DFT results

[r2SCAN] CsBe4As3 (No. 123): conduction-band effective mass = 0.36 m0
[r2SCAN+rVV10] PdSe (No. 194): D_calc = 8.478 g/cm^3, mean NN distance = 2.632 angstrom, unit cell dimension a = 3.817 angstrom, lattice parameter c = 5.756 angstrom, minimum nearest-neighbour distance for Pd = 2.632 angstrom; vs observed: PdSe (P42/m): density = 7.8 g/cm³
[LAK] SnC2N2Se2 (No. 2): conduction-band effective mass = 1.15 m0
[PBEsol] Ti2TaAl3 (Cmmm), -2.4% uniaxial strain along [100]: volume = 15.8 Å3/atom